First-principles data

AlMe3 adsorbed on bare α-quartz SiO2(0001), closed by siloxane bridges, non-dissociative adsorption, θ = 0.70 nm⁻² / HSE06-D3//r²SCAN+rVV10 (remark: not checked against measurements; counts from the monomer, though the vapour can be largely dimers) / adsorption energy (negative if bound): -0.62 eV
wurtzite AlN [P63mc], Si on N's site, charge +2, spin 3/2, about C3v symmetry, nucleus: N with 4 Al at 1.84 to 1.91 Å, 3.17 Å from the atom with the most spin, mean of 6 alike / r²SCAN on HSE06 geometries / quadrupole coupling eQVzz/h of ¹⁴N: 0.23 MHz / net spin on the atom (in its Voronoi cell): 0.069 electrons
zircon-type HfSiO4, Hf-site vacancy, charge +2, spin 1, about C2 symmetry, nucleus: O with 1 Si at 1.63 Å and 2 Hf at 2.12 to 2.33 Å, 2.65 Å from the atom with the most spin, mean of 2 alike / r²SCAN on HSE06 geometries (remark: the state is in doubt) / quadrupole coupling eQVzz/h of ¹⁷O: 2.69 MHz / net spin on the atom (in its Voronoi cell): 0.058 electrons
shorted capacitor of monoclinic (P21/c) ZrO2 (001) between Si-ended CoSi2(001) electrodes, 8 cation planes thick, clamped to the polar phase's lattice, twofold axis a along the polar phase's long axis, fluorite-type CoSi2 strained to fit the film, abrupt single-domain model / LDA on r²SCAN+rVV10 geometries (remark: not checked against measurements) / energy relative to the same capacitor with a polar film: -17 meV per formula unit / part of the energy relative to the polar capacitor that comes from the two interfaces and the field: 0.20 J/m²
gas-phase dissociative electron attachment e⁻ + Si(vinyl) → Si + C2H3⁻ / r²SCAN-D4//ωB97X-D3(BJ) (remark: not checked against measurements) / thermochemical threshold energy at 0 K: 2.91 eV
the Σ5 (210)[001] symmetric tilt grain boundary in bcc Mo / r²SCAN + Landauer transport (remark: this method missed its lab check) / specific resistance: 0.947 fΩ m² / mean electron reflection probability: 53.4 % / Landauer conductance per area: 0.5644 ×10¹⁵ S/m²
gas-phase reaction AlH2(iPr-amd) → AlH(CH3CH(CH3)NC(CH2)NCH(CH3)CH3) + H2, iPr-amd: N,N'-diisopropylacetamidinate / r²SCAN+rVV10//PBE0-D3(BJ) (remark: not checked against measurements) / reaction enthalpy at 298 K: 160.3 kJ/mol
alpha-Al2O3, O self-interstitial, charge -1, spin 1/2, about C2 symmetry, nucleus: Al with 7 O at 1.85 to 2.14 Å, 1.85 Å from the atom with the most spin, mean of 2 alike / PBEsol on HSE06 geometries (remark: this charge is never the stable one; the isotropic part lacks core polarization) / isotropic ²⁷Al hyperfine coupling a: -23.2 MHz / axial ²⁷Al hyperfine coupling b (A∥ = a + 2b): 0.82 MHz
gaseous SiF2I2, 10 Pa in 100 Pa of N2 / unimolecular rate theory on ωB97M-V//PBE0-D3(BJ) (remark: this method missed its lab check on main-group rates) / log10 of an upper bound on the total one-step unimolecular decomposition rate in s⁻¹ (100 °C): -26.0 / log10 of an upper bound on the total one-step unimolecular decomposition rate in s⁻¹ (200 °C): -17.5 / log10 of an upper bound on the total one-step unimolecular decomposition rate in s⁻¹ (300 °C): -12.1 / log10 of an upper bound on the total one-step unimolecular decomposition rate in s⁻¹ (400 °C): -8.4 / temperature at which an upper bound on the total one-step unimolecular decomposition rate reaches 0.01 s⁻¹: 710 °C
IrZr2 [I4/mcm], r²SCAN geometry / r²SCAN + Boltzmann transport with a constant mean free path (remark: not checked against measurements; the lattice has imaginary phonons at 295 K in one or more functionals) / transverse orbital magnetoresistance Δρ/ρ (averaged over three axes, with field times mean free path at 100 T nm): 1.8 % / transverse orbital magnetoresistance Δρ/ρ (averaged over three axes, with field times mean free path at 1000 T nm): 47 % / longitudinal orbital magnetoresistance Δρ/ρ (averaged over three axes, with field times mean free path at 100 T nm): 0.89 % / longitudinal orbital magnetoresistance Δρ/ρ (averaged over three axes, with field times mean free path at 1000 T nm): 15 %
isolated Mg⁰–Cr⁰ atom pair, chromium projectile, magnesium target at rest, energies in the laboratory system, classical scattering by the repulsive branch of the lowest state identified / scalar-relativistic r²SCAN (remark: not checked against measurements) / nuclear stopping cross section (at 314 eV): 411 eV Å² / nuclear stopping cross section (at 942 eV): 672 eV Å² / nuclear stopping cross section (at 3139 eV): 1000 eV Å² / nuclear stopping cross section (at 9418 eV): 1370 eV Å²
bare TiN(100), ordered monolayer of the alkyne C14H26 (R-C≡CH → RCC* + ½ H2, R = dodecyl), 3.74 molecules per nm², 1 per cell / rev-vdW-DF2 / number of gauche bonds in the tails: 0 per cell / mean number of bonds to the surface: 1 per molecule / bond length from the molecule's C to the surface's Ti: 2.07 Å
monoclinic HfO2 [P2_1/c], Fe diffusing interstitially, path: the lowest for long-range travel, charge +3 / HSE06 hybrid DFT (remark: a change of spin could lower the barrier; a rival form or path lies close; the supercell may bias an open shell's anisotropy; not checked against measurements) / lowest principal value of the saddle's elastic dipole less the ground state's orientation average (positive if it expands the crystal): 0.8 eV / middle principal value of the saddle's elastic dipole less the ground state's orientation average (positive if it expands the crystal): 8.9 eV / highest principal value of the saddle's elastic dipole less the ground state's orientation average (positive if it expands the crystal): 20.1 eV
SiCl3F adsorbed on Si-terminated PtSi(011) (axes b < a < c) / r²SCAN+rVV10//rev-vdW-DF2 (remark: the same calculation in rev-vdW-DF2 missed its lab check on binding energies) / harmonic free energy of adsorption at 10 Pa (200 °C): 0.79 eV / harmonic free energy of adsorption at 10 Pa (300 °C): 1.02 eV / harmonic free energy of adsorption at 10 Pa (400 °C): 1.26 eV
amorphous form of InGaZnO4, O atom (bonded to 2 In and 1 Ga; 3.24 Å from the defect) at an O vacancy (charge +2; the missing O was bonded to 2 In and 1 Ga; nearest metals In at 2.3 Å, Ga at 2.9 Å, In at 3.0 Å, Ga at 3.7 Å and Ga at 3.8 Å) / r2SCAN meta-GGA (remark: not checked against measurements; a learned potential made the glass; without the cell's charged background, about 0.2 eV higher per unit of positive charge; with the core hole its sign may differ) / initial-state O 1s binding-energy shift (relative to its element's mean in the defect-free film): -0.47 eV / initial-state O 1s binding-energy shift (relative to the same atom without the defect): -0.17 eV
Ir(CO)3⁻ + SiH3 channel of dissociative attachment to Ir(SiH3)(CO)3 in the gas phase / PBE0-D3(BJ)//ωB97X-D3(BJ) (remark: not checked against measurements) / thermochemical threshold energy at 0 K: 0.49 eV
clean W(110), reaction Mo(CO)6 → Mo(CO)5* + CO* at a full inhibitor layer of thiophene (bound by thiophene → C4H4S*; 2.7 per nm²), 1.48 nm² surface unit cell, gas-phase pressure of 10 Pa / transition-state theory on rev-vdW-DF2//r²SCAN+rVV10 (remark: not checked against measurements; from a constrained structure, not a true saddle; the top may be a constrained point on the way into the layer; with estimated vibrations) / log10 of the rate constant of the reaction from the adsorbed state in s⁻¹ (250 °C): 2.8
Si substituting for Co at the Σ9 (221)[1-10] symmetric tilt grain boundary in fluorite CoSi2, with 0.79 solute atoms per square nanometre / r2SCAN meta-GGA (remark: not checked against measurements) / segregation energy from the same sort of site in bulk CoSi2 (negative if bound) (most stable site): -0.22 eV
SiC [F-43m], (110) APB, laterally shifted from the ideal geometry, 3% out-of-plane compression, constant-stress work term included, 28 Å between periodic faults / HSE06 on r²SCAN geometries (remark: not checked against measurements; a shift away from the gap comes only from the repetition; not converged with the faults' spacing) / theoretical band gap narrowing: 0.803 eV / valence band edge relative to the perfect crystal's: 0.843 eV / conduction band edge relative to the perfect crystal's: 0.039 eV
Y in place of Al at the 180° domain wall on (21-30) in wurtzite AlN, an IDB* with a kink every 2½ cells, whose step moves those kinks, charge 0, one defect per 82 Å² of wall / LDA on r²SCAN+rVV10 geometries (remark: not checked against measurements) / barrier for the wall to step through the defect (easier direction): 0.748 eV / barrier for the wall to step through the defect (harder direction): 0.779 eV / highest overall climb for the wall to pass the defect (easier direction): 1.128 eV / highest overall climb for the wall to pass the defect (harder direction): 1.161 eV / barrier for the same area of wall without the defect: 0.976 eV
gas-phase reaction WOCl4 → WCl4 + O / CCSD(T)//PBE0-D3(BJ) (remark: not checked against measurements) / bond dissociation enthalpy at 298 K: 593.8 kJ/mol
Al2Cu [I4/mcm], Rh-for-Cu substitution / optB86b-vdW on r²SCAN geometries (remark: not checked against measurements) / solution energy (against bulk Rh and bulk Cu): -1.54 eV
antipolar orthorhombic Pbca Hf0.5Zr0.5O2 with a cerium cation fraction of 12.5%, cell and ions relaxed to zero stress, single Hf14Zr14Ce4O64 SQS cell / r2SCAN meta-GGA (remark: not checked against measurements) / theoretical band gap (counting any defect levels): 2.37 eV
a-HfO2 between two TiN(001) contacts (5.2 extra O/nm²), N atom (bonded to 5 Ti at 2.05 to 2.17 Å; 3.5 Å from the defect's centre; in the electrode's outer plane) at Al on Hf's site (3.1 Å into the amorphous HfO2 from the electrode's outer plane) in a stack / r²SCAN ΔSCF (remark: atoms' shifts narrowly missed their lab check; one small model of the interface; the stack has a lower, rebuilt form; includes a wider rearrangement of the stack) / core-level N 1s binding energy (from the Fermi level, calibrated to one measured line): 396.38 eV / core-level N 1s binding-energy shift (relative to the mean line inside the electrode without the defect): -0.91 eV
cyclo-C(CH2CH3)(SiCl3)CHCHCHCH adsorbed on the Ni/Si-terminated NiSi(111) surface / detailed balance with unit sticking on rev-vdW-DF2 (remark: this method missed its lab check on binding energies) / log10 of the desorption rate constant in s⁻¹ (200 °C): 1.5 / log10 of the desorption rate constant in s⁻¹ (300 °C): 4.8 / log10 of the desorption rate constant in s⁻¹ (400 °C): 7.0
hydroxylated m-ZrO2(-111) with 4.5 × 10¹⁴ bridging OH/cm², reaction O-[C3H9Si]* + Hf(NMe2)4 → O-Hf(NMe2)3* + [C3H9Si]NMe2 (Hf(NMe2)4 = tetrakis(dimethylamido)hafnium) at a full inhibitor layer of (dimethylamino)trimethylsilane (bound by SiMe3(NMe2) + H* → SiC3H9* + C2H7N; 3.0 per nm²), 1.33 nm² surface unit cell, gas-phase pressure of 10 Pa / transition-state theory on r²SCAN+rVV10 (remark: not checked against measurements; from a constrained structure, not a true saddle; the final products' energy is unknown; with estimated vibrations) / log10 of the net rate per site in s⁻¹, ignoring competing reactions (150 °C): -50.5 / log10 of the net rate per site in s⁻¹, ignoring competing reactions (250 °C): -42.4 / log10 of the net rate per site in s⁻¹, ignoring competing reactions (350 °C): -36.9
MoSi2 [I4/mmm], C11b phase, sheared on the (110) plane in the [1-11] direction at a fixed hydrostatic pressure of −2 GPa, remaining stresses relaxed, stress and strain measured from the hydrostatically loaded crystal / r2SCAN meta-GGA / distance between the Si-Si neighbours that the load stretches most (at 0% shear strain): 2.638 Å / distance between the Si-Si neighbours that the load stretches most (at 1.4% shear strain): 2.653 Å / distance between the Si-Si neighbours that the load stretches most (at 3.5% shear strain): 2.680 Å / distance between the Si-Si neighbours that the load stretches most (at 7% shear strain): 2.729 Å / distance between the Si-Si neighbours that the load stretches most (at 10.5% shear strain): 2.781 Å / distance between the Si-Si neighbours that the load stretches most (at 14% shear strain): 2.835 Å
the reaction SiBr2* → SiBr* + Br* on Si-terminated C54-TiSi2(111) / rev-vdW-DF2 / Br-Si distance in the transition state (breaking bond): 3.35 Å / magnitude of the transition state's imaginary frequency (rigid slab): 29 cm-1 / net Bader charge on the adsorbate in the transition state: -0.65 e / zero-point correction to the forward barrier: -0.02 eV
In/Ta co-doped orthorhombic Pbcn HfO2 with 3.12% In and 3.12% Ta on the cation sites, cell and ions relaxed to zero stress, single Hf30InTaO64 SQS cell / DFT-LDA (remark: not checked against measurements) / shortest edge of the pseudocubic cell: 4.877 Å / middle edge of the pseudocubic cell: 5.148 Å / longest edge of the pseudocubic cell: 5.650 Å
rutile TiO2 with 2 Al_Ti and 1 V_O per 8-f.u. cell, pseudomorphic (110) film on SnO2, lowest-energy arrangement identified, space group P1, parent rutile axes, a ≤ b / r²SCAN+rVV10 (remark: this method missed its lab check; the cell is polar, so this may be a frozen ferroelectric's response; r2SCAN+rVV10 missed a lab check of how strain shifts anatase's soft mode; undoped rutile TiO2 comes out much too soft) / soft-mode frequency along a: 95 cm-1 / soft-mode frequency along b: 95 cm-1 / soft-mode frequency along c: 80 cm-1 / soft-mode share of the ionic permittivity along a: 0.37 / soft-mode share of the ionic permittivity along b: 0.24 / soft-mode share of the ionic permittivity along c: 0.37
Pt5TlP [P4/mmm], r2SCAN structure / r2SCAN meta-GGA / ballistic conductance per area (across the (001) plane): 0.303 ×10¹⁵ S/m² / ballistic conductance per area (across the (100) plane): 0.235 ×10¹⁵ S/m² / ballistic conductance per area (across the (110) plane): 0.256 ×10¹⁵ S/m² / ballistic conductance per area (across the (101) plane): 0.281 ×10¹⁵ S/m² / ballistic conductance per area (across the (111) plane): 0.279 ×10¹⁵ S/m²
cubic BN, B-site vacancy, charge -1, spin 1, about Cs symmetry, nucleus: N with 4 B at 1.56 to 1.58 Å, 2.44 Å from the atom with the most spin, mean of 2 alike / DD-PBE0 on HSE06 geometries / isotropic ¹⁴N hyperfine coupling a: 3.44 MHz / axial ¹⁴N hyperfine coupling b (A∥ = a + 2b): 1.19 MHz / quadrupole coupling eQVzz/h of ¹⁴N: 0.12 MHz / net spin on the atom (in its Voronoi cell): 0.036 electrons